DFT results

formula	symmetry	case	method	remark	result
ordered Sn0.5Ge0.5Se	P21/c	2D form, 1 layer	r²SCAN	-	electron affinity χ 3.26 eV
In2Sn5	Immm	-	GAM	-	N(E) within ~0.2 eV of EF 0.491 states/eV per atom
InTe	-	neutral Te vacancy in a sheet, 36-atom cell	HSE	doubtful	ionization potential 5.54 eV
Pd6CuAs	I4/mmm	(100) face, 6.1 Å film	r²SCAN	-	surface formation energy 1.39 J m⁻²
Mg4Au2Sn	R-3m	(10-11) face, 11.9 Å film	MS-PBEl	-	work function φ 3.60 eV
L12 UAl3	-	Sn-for-Al substitution (Sn_Al), 1 in 24	mBEEF	not the ground state; doubtful	total spin magnetic moment of the cell 19.75 μB
ordered In0.5Al0.5As0.75Sb0.25	P3m1	Bi-for-Sb substitution (Bi_Sb), 1 in 4	GGA-PBEsol	-	substitutional energy 0.53 eV
LaYO3	P6/mmm	(10-11) face, 4.0 Å film	HSE	-	ionization potential 4.85 eV